Simulation summary

tetragonal Cu1 K1 Se1 (space group P4/nmm) / HSE06 / theoretical bandgap 1.4 eV
orthorhombic Mn1 Pd1 Y1 (space group Imma) / r2SCAN / mean atomic volume 19 Å³/atom
hexagonal B4 Mn1 V1 (space group P6mm) / r2SCAN / mean atomic volume 8 Å³/atom
tetragonal Bi2 Hf1 O4 Te1 (space group P4/mmm) / r2SCAN / mean atomic volume 16 Å³/atom
monoclinic Ba4 Fe3 O9 (space group Cm) / r2SCAN / net magnetization 0.2 μ_B/atom
Hf3Zr2Ge3 (space group Cmcm) / r2SCAN / net magnetization 0.0 μ_B/atom
Y2O2Te (space group I4/mmm) / HSE06 / theoretical bandgap 1.6 eV
Y3Ga5 (space group Fdd2) / PBE / mean atomic volume 23 Å³/atom
monoclinic Cu2 Na4 S3 (space group C2/m), spin-paired calculation / r2SCAN / volumetric mass density 2.52 g/cm3 / cohesive energy (E_coh) 3.23 eV per atom
triclinic Cs1 Sn2 Te6 Tl1 (space group P1) / r2SCAN / energy above the convex hull of competing phases 31 meV per atom / cohesive energy (E_coh) 2.69 eV per atom
rhombohedral Fe6 Ga1 In1 Sn2 (space group R3m) / r2SCAN / volumetric mass density 7.94 g/cm3 / energy above the convex hull of competing phases 96 meV per atom / cohesive energy (E_coh) 3.93 eV per atom / density of states at the Fermi energy 0.45 per eV per atom
cubic Li1 N1 Ti3 (space group Pm3̄m) / PBE / bulk modulus B 134 GPa
Ba4O3F2 (space group C2/m) / G₀W₀@r²SCAN / lowest direct r2SCAN+G0W0 bandgap 5.05 eV / E_g,dir − E_g (G0W0 on r2SCAN) 0.25 eV
triclinic B3 La1 O6 (space group P1) / r2SCAN / net magnetization 0.0 μ_B/atom
CsCaCl3 (space group R-3c) / GW (G₀W₀@r²SCAN) / theoretical bandgap 8.6 eV
orthorhombic Be2 Ru1 (space group Amm2), spin-paired calculation / r2SCAN / mean atomic volume 10 Å³/atom